DFT results

Compound; Space group; System; Method; Remark; Specific surface energy [J m-2]; experiment
wurtzite BeTe (11-20) surface; -; film thickness 8.0 Å; PBE; -; 0.4; -
GaIn2AsSb2 (1 0 0) surface; Imm2, No. 44; film thickness 8.9 Å; r2SCAN; doubtful: it includes the strain energy of another functional's geometry; 0.4; -
zinc-blende GaAs; F-43m; (110) surface, 22.4 Å film; MS2; doubtful: it includes the strain energy of another functional's geometry; 0.7; surface energy 0.86 J/m² (zinc-blende, (110) face)
CdO (0 0 1) surface; P42/mnm, No. 136; film thickness 5.4 Å; PBEsol; -; 1.0; CdO (Fm-3m): mean surface energy 0.5 J/m² (rough surface enthalpy from heat of dissolution of powder, heat of solution calorimetry)
Cu3Sn; P63/mmc; (0001) surface, 6.3 Å film; BLYP; doubtful: it includes the strain energy of another functional's geometry; 0.3; -
ordered PtGe0.5Si0.5 (0 1 0) surface; P21/m, No. 11; film thickness 5.5 Å; MACE-MPA-0 (machine-learned potential); -; 1.2; -
Fe2CaP2 (1 0 1) surface; I4/mmm, No. 139; film thickness 7.1 Å; PBE; doubtful; 1.7; -
chalcopyrite AlCuTe2 (1 1 0) surface; -; film thickness 10.8 Å; PBEsol+D3; doubtful: it includes the strain energy of another functional's geometry; 0.6; -